Computed values

r2SCAN+rVV10//rev-vdW-DF2 predicts that the reaction HCOOH* → COOH* + H* on Ir(211) precovered with 1.6 (Cp) per nm² (1.82 nm² cell) (remark: not checked against measurements) has a reaction energy (each species adsorbed separately) of -1.27 eV. optB88-vdW//rev-vdW-DF2 predicts that the reaction H2* + I* → HI* + H* on Al-terminated θ-CuAl2(001) precovered with 6.8 I per nm² (1.46 nm² cell) (remark: not checked against measurements; the surface itself rearranges) has a reaction energy (each species adsorbed separately) of 0.16 eV.